Computed values

Formula & Case & Theory & Remark & Result \\
\hline
amorphous SiO$_{2}$ with 4.1 OH/nm² & reaction O-H* + Mo(PhEt)2 → O-Mo(PhEt)(PhEt·H)* (Mo(PhEt)2 = bis(ethylbenzene)molybdenum) at a full inhibitor layer of acetic acid (bound by AcOH + OH* → C2H3O2* + H2O; 3.4 per nm²), 1.45 nm² supercell & r2SCAN+rVV10 & not checked against measurements; a spectator ligand has slipped on or left its metal; one patch of a glass that a learned potential made; the slab has a lower form & transition-state energy (relative to the separated reactants) 1.28 eV; activation barrier (from the adsorbed state) 1.99 eV; shift of the transition-state energy by the inhibitor (inhibited less uninhibited surface, each at its best site) 1.38 eV; reaction energy (from the separated reactants to the adsorbed products) 1.20 eV \\
OSG network (SiCOH) of composition Si$_{30}$C$_{10}$O$_{55}$H$_{30}$ with a third as many CH3 groups as silicon atoms & reaction Si-O + NH3 → Si-NH2 + H-O of one molecule with one Si-O bond, one site chosen for a low-lying TS, d(Si–O) = 1.63 Å, ∠Si–O–Si = 126°, 4 O on the attacked Si, 2 Si on the leaving O & r2SCAN on r2SCAN+rVV10 geometries & barely checked against measurements; the glass is a bond-switching model; probably about 0.2 eV too low, to judge by coupled cluster on molecules & transition-state energy (relative to the free gas and the empty glass) 0.77 eV; activation barrier (from the molecule's lowest state beside the bond) 1.02 eV \\
bare Ru(0001) & reaction HfCl4 → HfCl3* + Cl* at a full inhibitor layer of diethyl disulfide (bound by Et2S2 → 2 C2H5S*; 2.5 per nm²), 1.57 nm² cell & optB88-vdW//r2SCAN+rVV10 & not checked against measurements; the inhibitors move aside, over an unknown barrier; the top may be a constrained point on the way into the layer & transition-state energy (relative to the separated reactants) 0.02 eV; activation barrier (from the adsorbed state) 0.66 eV; shift of the transition-state energy by the inhibitor (inhibited less uninhibited surface, each at its best site) 2.27 eV \\
amorphous Al$_{2}$O$_{3}$ with 7.2 OH/nm² & reaction [C2H3O2]* + WCl5 → Cl* + [C2H3O2]WCl4* at a full inhibitor layer of acetic acid (bound by AcOH + OH* → C2H3O2* + H2O; 5.4 per nm²), 1.11 nm² supercell & HSE06-D3(BJ)//r2SCAN+rVV10 & not checked against measurements; from a constrained structure, not a true saddle; one patch of a glass that a learned potential made; the reference layer relaxed to a lower form; the slab has a lower form & transition-state energy (relative to the separated reactants) 0.93 eV; activation barrier (from the adsorbed state) 2.37 eV \\
amorphous Si3N4 with 4.3 NH2 and 4.3 NH per nm² & reaction N-H* + Hf(NMe2)4 → N-Hf(NMe2)3* + HNMe2 (Hf(NMe2)4 = tetrakis(dimethylamido)hafnium) at a full inhibitor layer of hexafluoroacetylacetone (enol) (bound by Hhfac + NH2* → C5HO2F6* + NH3; 1.7 per nm²), less one molecule per cell,, 1.16 nm² cell & r2SCAN+rVV10 & not checked against measurements; its edge-sharing tetrahedra may be unusually reactive; one patch of a glass that a learned potential made; the slab has a lower form & transition-state energy (relative to the separated reactants) -0.51 eV; activation barrier (from the adsorbed state) 0.53 eV; shift of the transition-state energy by the inhibitor (inhibited less uninhibited surface, each at its best site) 0.40 eV; reaction energy (from the separated reactants to the adsorbed products) -1.36 eV; reaction energy (from the separated reactants to the separated products) -0.69 eV \\
Cu2O(100) with 5.6 bridging OH per nm² (a model of copper's native oxide) & reaction [C4H9S]* + Ru(EtCp)2 → EtCp* + [C4H9S]Ru(EtCp) (Ru(EtCp)2 = bis(ethylcyclopentadienyl)ruthenium) at a full inhibitor layer of butanethiol (bound by BuSH + OH* → C4H9S* + H2O; 5.6 per nm²), less one molecule per cell,, 1.43 nm² cell & rev-vdW-DF2//r2SCAN+rVV10 & not checked against measurements; a structure isn't fully relaxed; a surface atom is drawn up, over an unknown barrier; from a constrained structure, not a true saddle & transition-state energy (relative to the separated reactants) 4.55 eV; activation barrier (from the adsorbed state) 5.16 eV \\
clean Mo(110) surface & reaction C5H14NSi* + H2O → SiMe3(NMe2) + OH* at a full inhibitor layer of (dimethylamino)trimethylsilane (bound by SiMe3(NMe2) → SiC5H14N* + ½ H2; 2.0 per nm²), 1.54 nm² supercell & r2SCAN+rVV10 & this method missed its lab check on layers' densities and losses & transition-state energy (relative to the separated reactants) 0.18 eV; reaction energy (from the separated reactants to the adsorbed products) -0.75 eV; reaction energy (from the separated reactants to the separated products) 0.45 eV; reaction energy (from the separated reactants to the separated products, with the surface annealed) -0.12 eV; desorption energy of the gaseous product 1.20 eV \\
bare Cu(111) & reaction Ru(EtCp)2 → Ru(EtCp)* + EtCp* (Ru(EtCp)2 = bis(ethylcyclopentadienyl)ruthenium) at a full inhibitor layer of 1-octanethiol (bound by OctSH → C8H17S* + ½ H2; 6.1 per nm²), 1.48 nm² cell & optB88-vdW//r2SCAN+rVV10 & not checked against measurements; from a constrained structure, not a true saddle; the inhibitors move aside, over an unknown barrier & transition-state energy (relative to the separated reactants) 12.39 eV; activation barrier (from the adsorbed state) 13.05 eV; shift of the transition-state energy by the inhibitor (inhibited less uninhibited surface, each at its best site) 12.62 eV \\
amorphous HfO$_{2}$ with 6.7 OH/nm² & reaction O-H* + HfCl4 → O-HfCl3* + HCl at a full inhibitor layer of butanethiol (bound by BuSH + OH* → C4H9S* + H2O; 3.3 per nm²), 1.19 nm² supercell & HSE06-D3(BJ)//r2SCAN+rVV10 & not checked against measurements; from a constrained structure, not a true saddle; one patch of a glass that a learned potential made & transition-state energy (relative to the separated reactants) -0.90 eV; activation barrier (from the adsorbed state) 0.78 eV; shift of the transition-state energy by the inhibitor (inhibited less uninhibited surface, each at its best site) 0.87 eV \\
phosphosilicate glass with one P to eight Si (modelled as Si32P4O74) & reaction Si-O + HF → Si-F + H-O of one molecule with one Si-O bond, at one 1.63 Å bond picked for a low transition state, with the attacked Si bonded to 4 O, and the leaving O to 2 Si at an angle of 127° to the bond & r2SCAN on r2SCAN+rVV10 geometries & barely checked against measurements; the glass is a bond-switching model; probably about 0.2 eV too low, to judge by coupled cluster on molecules & transition-state energy (relative to the free gas and the empty glass) 0.55 eV; activation barrier (from the molecule's lowest state beside the bond) 0.89 eV \\
clean W(110) surface & reaction Hf(MeCp)2Me(OMe) → C14H19HfO* + H* (by C-H scission; Hf(MeCp)2Me(OMe) = methoxo(methyl)bis(methylcyclopentadienyl)hafnium) at a full inhibitor layer of butanethiol (bound by BuSH → C4H9* + S* + ½ H2; 2.7 per nm²), 1.48 nm² supercell & rev-vdW-DF2//r2SCAN+rVV10 & not checked against measurements & transition-state energy (relative to the separated reactants) 0.57 eV; activation barrier (from the adsorbed state) 1.38 eV; shift of the transition-state energy by the inhibitor (inhibited less uninhibited surface, each at its best site) 2.96 eV; reaction energy (from the separated reactants to the adsorbed products) -0.16 eV \\
clean TiN(100) & reaction BuCHCH2 → C6H11* + H* (by C-H scission, with the H going to the surface's N; BuCHCH2 = 1-hexene), 1.16 nm² supercell & RPBE//r2SCAN+rVV10 & r2SCAN+rVV10 missed its lab check on barriers & transition-state energy (relative to the separated reactants) 1.87 eV \\
Hf$_{2}$Si$_{2}$O$_{5}$N$_{2}$ in the amorphous state & reaction Si-O + HF → Si-F + H-O of one molecule with one Si-O bond, search over bonds of this kind, lowest result & rev-vdW-DF2 on r2SCAN+rVV10 geometries & barely checked against measurements; a learned potential made the glass; probably about 0.2 eV too low, to judge by coupled cluster on molecules; the search is unsure in glasses with a metal; the molecule may have easier ways to react; the attacked bond doesn't fully break & transition-state energy (relative to the free gas and the empty glass) -0.30 eV \\
amorphous Ga2O3 & reaction Ga-O + H2O → Ga-OH + H-O of one molecule with one Ga-O bond, mean over 3 typical bonds & r2SCAN+rVV10 & barely checked against measurements; a learned potential made the glass; probably about 0.2 eV too low, to judge by coupled cluster on molecules; the search is unsure in glasses with a metal; many such bonds gave no path; at some sites the attacked bond doesn't fully break & transition-state energy (relative to the free gas and the empty glass) 1.29 eV \\
organosilicate glass (SiCOH) with CH2 as a quarter of its bridges (modelled as Si32C16O48H32) & reaction Si-C + HCl → Si-Cl + H-C of one molecule with one Si-C bond, at one 1.87 Å bond picked for a low transition state, with the attacked Si bonded to 2 O and 2 C, and the leaving C to 2 H and 2 Si at angles of 109°, 110° and 111° to the bond & r2SCAN+rVV10 & barely checked against measurements; the glass is a bond-switching model; probably about 0.2 eV too low, to judge by coupled cluster on molecules & transition-state energy (relative to the free gas and the empty glass) 1.18 eV; activation barrier (from the molecule's lowest state beside the bond) 1.70 eV \\
SiO$_{2}$ glass with six Si atoms per OH group (represented by Si$_{36}$O$_{75}$H$_{6}$) & reaction Si-OH + HCl → Si-Cl + H2O of one molecule with one Si-OH bond, search over bonds of this kind, lowest result & rev-vdW-DF2 on r2SCAN+rVV10 geometries & barely checked against measurements; the glass is a bond-switching model; probably about 0.2 eV too low, to judge by coupled cluster on molecules & transition-state energy (relative to the free gas and the empty glass) 0.62 eV \\